{"formula": "Ga interstitial near the amorphous HfO2/amorphous In3GaZn2O8 interface", "case": "7.0 Å into the amorphous In3GaZn2O8 from interface 2, bonded to 4 O at charge +3", "xc": "DFT-r2SCAN", "remark": "one site in one model; shallow levels aren't counted", "charge state stable throughout the band gap of amorphous In3GaZn2O8 [e]": 3}